Q: What does RPBE on rescaled PBEsol geometries give for the step running along the [1-11] direction on the (110) facet of MoSi2 (molybdenum silicide) (C11b structure, unreconstructed, one layer high, from the vicinal (2 1 -1) surface with terraces 5.9 Å wide, second lowest-energy edge termination in PBEsol at midway chemical potentials, whose least coordinated atom is Si with 5 neighbours, with 1 more Si atom per period than the crystal and its terraces would have) (remark: such dipoles came out smaller than the few measured ones)?
A: The step dipole moment per period (positive if it lowers the work function) is -0.671 D.

Q: What does PBEsol give for the close-packed B-type step (triangular microfacet) on the N-terminated (111) surface of TiN (titanium nitride) in Fm-3m (unreconstructed single-layer step, vicinal (553) surface, terrace width 11.2 Å, second most stable edge termination in PBEsol at mid-range chemical potentials, lowest-coordinated atom N (CN 2), 0.33 excess N atoms per period relative to bulk and terraces) (remark: such dipoles came out smaller than the few measured ones)?
A: The step dipole moment per period (positive if it lowers the work function) is -0.148 D.

Task: estimate the PBEsol result for the close-packed ledge of type A, with a fourfold microfacet, on (111)-oriented surfaces of CoSi2 (cobalt silicide) (structure: fluorite (C1), reconstruction: none, terrace termination: full Si-Co-Si layer, step height: one layer, vicinal surface: (223), terrace width: 15.2 Å, edge termination: third lowest in PBEsol energy at mid-range μ, least coordinated atom: Co (CN 4), Si deficiency relative to bulk and terraces: 1 per period) (remark: such dipoles came out smaller than the few measured ones).
Answer: step dipole moment per period (positive if it lowers the work function) 0.581 D

Q: What does PBEsol give for the ledge along [010] on the (100) surface terminated by the Al layer of RuAl intermetallic in Pm-3m (unreconstructed, one layer high, from the vicinal (301) surface with terraces 8.9 Å wide, second lowest-energy edge termination in PBEsol at midway chemical potentials, whose least coordinated atom is Al with 8 neighbours, with 0.5 fewer Al atoms per period than the crystal and its terraces would have) (remark: such dipoles came out smaller than the few measured ones)?
A: The step dipole moment per period (positive if it lowers the work function) is -0.613 D.